Sr2ZnNBi in No. 11 by r²SCAN -> mean distance from the N site to its first shell of neighbours 1.893 Å